Simulation summary

When H2O adsorbed on a full inhibitor layer of ethanol (bound by EtOH + OH* → C2H5O* + H2O; 5.6 per nm²) on Cu2O(100) with 5.6 bridging OH per nm² (a model of copper's native oxide) (1.43 nm² cell, gas at 10 Pa) is calculated with transition-state theory on optB88-vdW//r2SCAN+rVV10 (remark: r2SCAN+rVV10 missed its lab check on layers' densities and losses), the log10 of the equilibrium fractional coverage by the intact molecule, ignoring reactions (250 °C) is -10.3.

When the reaction O-H* + GaMe3 → O-GaMe2* + CH4 (GaMe3 = trimethylgallium) at a full inhibitor layer of aniline (bound by aniline + OH* → C6H6N* + H2O; 4.2 per nm²) on amorphous HfO<sub>2</sub> film surface with an areal OH density of 6.7/nm² (1.19 nm² cell, gas at 10 Pa) is calculated with transition-state theory on rev-vdW-DF2//r2SCAN+rVV10 (remark: not checked against measurements; one patch of a glass that a learned potential made; with estimated vibrations), the log10 of the net rate per site in s⁻¹, ignoring competing reactions (150 °C) is -16.3, the log10 of the net rate per site in s⁻¹, ignoring competing reactions (250 °C) is -14.0 and the log10 of the net rate per site in s⁻¹, ignoring competing reactions (350 °C) is -12.3.

We ran transition-state theory on optB88-vdW//r2SCAN+rVV10 on bis(ethylcyclopentadienyl)ruthenium adsorbed on OH-terminated disordered RuO<sub>2</sub> layer on Ru(0001) at 3.8 OH/nm², modelling native ruthenium oxide (1.57 nm² cell) (remark: not checked against measurements; its electronic state is in doubt; one patch of a glass that a learned potential made) and found that its Arrhenius activation energy of molecular desorption (250 °C) is 1.20 eV, its log10 of the rate constant of molecular desorption in s⁻¹ (150 °C) is 3.1, its log10 of the rate constant of molecular desorption in s⁻¹ (250 °C) is 5.8, its log10 of the rate constant of molecular desorption in s⁻¹ (350 °C) is 7.7 and its log10 of the rate constant of molecular desorption in s⁻¹ (450 °C) is 9.0.

When HfCl4 adsorbed on a full inhibitor layer of (tert-butyl)(dimethylamino)dimethylsilane (bound by SiMe2(tBu)(NMe2) + H* → SiC6H15* + C2H7N; 2.1 per nm²), less one molecule per cell, on amorphous SiO<sub>2</sub> film surface with an areal OH density of 4.1/nm² (1.45 nm² cell, gas at 10 Pa) is calculated with transition-state theory on rev-vdW-DF2//r2SCAN+rVV10 (remark: not checked against measurements; one patch of a glass that a learned potential made; the slab has a lower form; with estimated vibrations), the log10 of the equilibrium fractional coverage by the intact molecule, ignoring reactions (250 °C) is -5.8.

When the reaction [C6H6N]* + HfCp2Me2 → Me* + [C6H6N]Hf(C5H5)2Me* (HfCp2Me2 = bis(cyclopentadienyl)dimethylhafnium) at a full inhibitor layer of aniline (bound by aniline → C6H6N* + ½ H2; 2.7 per nm²) on W (110), bare (1.48 nm² cell, gas at 10 Pa) is calculated with transition-state theory on optB88-vdW//r2SCAN+rVV10 (remark: not checked against measurements; from a constrained structure, not a true saddle; its electronic state is in doubt; with estimated vibrations), the Arrhenius activation energy of the reaction from the adsorbed state (250 °C) is 0.07 eV, the log10 of the rate constant of the reaction from the adsorbed state in s⁻¹ (250 °C) is 9.3 and the log10 of the forward rate per site in s⁻¹, ignoring the reverse reaction (250 °C) is 3.6.

We ran transition-state theory on optB88-vdW//r2SCAN+rVV10 on the reaction [C3H4F3S]* + Ru(tmm)(CO)3 → [C3H4F3S]Ru(tmm)(CO)2* + CO (Ru(tmm)(CO)3 = tricarbonyl(trimethylenemethane)ruthenium) at a full inhibitor layer of CF3C2H4SH (bound by CF3C2H4SH → C3H4SF3* + ½ H2; 5.7 per nm²) on Ru (0001), bare (1.57 nm² cell, gas at 10 Pa) (remark: not checked against measurements; from a constrained structure, not a true saddle; its electronic state is in doubt; with estimated vibrations) and found that its log10 of the rate constant of the reaction from the adsorbed state in s⁻¹ (250 °C) is -80.0.

We ran transition-state theory on HSE06-D3(BJ)//r2SCAN+rVV10 on the reaction C4H10O3P* + H2 → BuPO3H2 + H* at a full inhibitor layer of butylphosphonic acid (bound by BuPO3H2 + OH* → PC4H10O3* + H2O; 3.4 per nm²) on OH-terminated a-MoO<sub>3</sub> (4.1 OH/nm²) as a model for molybdenum native oxide (1.46 nm² cell, gas at 10 Pa) (remark: r2SCAN+rVV10 missed its lab check on layers' densities and losses; an upper limit; from a constrained structure, not a true saddle; one patch of a glass that a learned potential made; the reference surface relaxed to a lower form; with estimated vibrations) and found that its log10 of the net rate per site in s⁻¹, ignoring competing reactions (150 °C) is -11.9, its log10 of the net rate per site in s⁻¹, ignoring competing reactions (250 °C) is -8.6, its log10 of the net rate per site in s⁻¹, ignoring competing reactions (350 °C) is -6.6 and its log10 of the net rate per site in s⁻¹, ignoring competing reactions (450 °C) is -5.1.

When the reaction [C3H7O]* + Hf(NMe2)4 → NMe2* + [C3H7O]Hf(NMe2)3 (Hf(NMe2)4 = tetrakis(dimethylamido)hafnium) at a full inhibitor layer of isopropanol (bound by iPrOH → C3H7O* + ½ H2; 3.4 per nm²) on Cu (111), bare (1.48 nm² cell, gas at 10 Pa) is calculated with transition-state theory on r2SCAN+rVV10 (remark: not checked against measurements; from a constrained structure, not a true saddle; with estimated vibrations), the log10 of the net rate per site in s⁻¹, ignoring competing reactions (150 °C) is -8.6, the log10 of the net rate per site in s⁻¹, ignoring competing reactions (250 °C) is -8.0 and the log10 of the net rate per site in s⁻¹, ignoring competing reactions (350 °C) is -7.6.